Calculated properties

HgAs₂ (space group C2/m, no. 12)
functional: r2SCAN+rVV10
remark: elastically unstable
density: 7.30 g/cm³

Ba₂Pd₄GaAs₃ (space group P4̄m2, no. 115)
functional: r2SCAN
density: 7.84 g/cm³

Ta3VMn4 (space group P4/mmm)
functional: r2SCAN
density: 12 g/cm³

CeAgPb (space group P6₃mc, no. 186)
functional: r2SCAN
density: 9.41 g/cm³

rock-salt plutonium phosphide
functional: r2SCAN
density: 9.74 g/cm³
measured: density 9.87 g/cm³ (fcc)

BaPdPtGe₂ (space group I4̄m2, no. 119)
functional: r2SCAN
density: 8.67 g/cm³

Ba₄Sr₃Mg (space group P4/mmm, no. 123)
functional: r2SCAN
density: 3.03 g/cm³

K2V8O21 (space group C2/m)
functional: r2SCAN
density: 3.44 g/cm³

ZnW₂O₆ (space group Cc, no. 9)
functional: r2SCAN+U
density: 8.24 g/cm³

LaMn₃Rh₄O₁₂ (space group Im3̄, no. 204)
functional: r2SCAN+U
density: 7.05 g/cm³

AgBiCuF6 (space group C2/c)
functional: r2SCAN
density: 6.01 g/cm³

Sr₂BiCoO₆ (space group I4/m, no. 87)
functional: r2SCAN+U
density: 6.80 g/cm³

Ag2GaCrF8 (space group Cmmm)
functional: r2SCAN+U
density: 4.80 g/cm³

YAu₅Al₂ (space group Immm, no. 71)
functional: r2SCAN
density: 12.3 g/cm³

La₂Cu₄Zn₃Ga (space group P4̄m2, no. 115)
functional: r2SCAN
density: 7.29 g/cm³

Zr₄MnNi (space group I422, no. 97)
functional: r2SCAN
remark: elastically unstable
density: 6.90 g/cm³